Simulation summary

one V atom on free-standing pristine monolayer 1H-MoSe2
functional: rev-vdW-DF2 on r2SCAN+rVV10 geometries
remark: the same calculation in r2SCAN+rVV10 missed its lab check
E_sheet + E_free atom − E_sheet+atom at the most stable site: 2.77 eV